DFT results

formula & symmetry & system & functional & remark & result & experiment \\
\hline
CdNi$_{2}$Ga & No. 123 & - & PBEsol & - & bulk modulus K 149 GPa & - \\
Mg$_{4}$ZnSe$_{5}$ & No. 87 & - & EV93 & doubtful & direction-averaged hole mass m$_{h}$ (harmonic mean) 0.616 mₑ & - \\
Mg2CuGaTe4 & I-42m & - & r2SCAN & - & elastic stiffness constant C$_{33}$ 63.60 GPa; elastic stiffness constant C$_{44}$ 23.24 GPa; ν (Hill average) 0.319; polycrystalline longitudinal sound velocity 3.825 km/s; v$_{t}$ (polycrystal) 1.971 km/s; θ$_{D}$^el 210.4 K & - \\
GdInO3 & R-3c & - & HSE06 & - & lowest zone-center optical phonon frequency (negative if imaginary) -159.3 cm-1 & - \\
Sc$_{3}$MgIn$_{2}$ & No. 123 & - & r2SCAN & - & D(E) averaged from about 0.2 eV below to about 0.2 eV above E$_{F}$ 0.673 states/eV per atom; isotropically averaged Drude plasma energy 2.763 eV; Drude ħω_p (ab-plane component) 3.075 eV; ω$_{p}$ ∥ c 1.998 eV; directionally averaged resistivity–mean free path product 22.32 10⁻¹⁶ Ω m²; ρλ figure of merit for basal-plane transport 18.75 10⁻¹⁶ Ω m² & - \\
MgHgZn$_{2}$Se$_{4}$ & No. 160 & - & optB88-vdW & doubtful: the gap is so narrow that the bands may be inverted & direction-averaged hole mass m$_{h}$ (harmonic mean) 0.162 mₑ & - \\
KCu$_{4}$S$_{3}$ & No. 123 & - & LDA & - & D(E) averaged from about 0.2 eV below to about 0.2 eV above E$_{F}$ 0.413 states/eV per atom & - \\
tetragonal KN3 & I4/mcm & - & SG4 & - & E$_{form}$ -0.2 eV per atom & formation enthalpy -1.4 kJ/mol (298 K) \\
MgZn$_{3}$O$_{4}$ & No. 6 & - & PBEsol & - & lowest zone-center optical phonon frequency (negative if imaginary) 89.90 cm-1 & - \\
B3 magnesium telluride & - & uniaxially strained by +2.4% along [110] & r2SCAN & - & E$_{strain}$ 2.229 meV/atom; uniaxial stress σ (positive in tension) 0.877 GPa & - \\
Rh$_{4}$Ga$_{3}$Ge & No. 123 & - & PBEsol & without LO-TO splitting & highest Γ-point phonon frequency 240 cm-1 & - \\
Mg2CoZn2Cd & C2/m & - & PBEsol & - & polycrystalline longitudinal sound velocity 4.945 km/s; v$_{t}$ (polycrystal) 2.793 km/s; θ$_{D}$^el 366.6 K & - \\